gallium(III) nitride (GaN), indium substituting for gallium adjacent to iron substituting for gallium, charge +1, spin 2, about Cs symmetry, nucleus: Ga with 4 N at 1.93 to 1.96 Å, 3.22 Å from the atom with the most spin, mean of 2 alike by HSE (remark: the isotropic part lacks core polarization) => ⁶⁹Ga isotropic hyperfine coupling 11.7 MHz, b(⁶⁹Ga) (axial hf term, A∥ = a + 2b) 1.41 MHz
beta-Ga2O3 (space group C2/m), Cl on O's site next to Fe on Ga's site, charge +1, spin 5/2, on the O site with 3 Ga at a mean 1.91 Å and the Ga site with 6 O at a mean 2.00 Å, about C1 symmetry, nucleus: Ga with 4 O at 1.83 to 1.86 Å, 3.38 Å from the atom with the most spin by r²SCAN on HSE06 geometries (remark: the isotropic part lacks core polarization; in a test radical the isotropic part was over 25% off the all-electron value) => ⁶⁹Ga isotropic hyperfine coupling 8.24 MHz, b(⁶⁹Ga) (axial hf term, A∥ = a + 2b) 0.88 MHz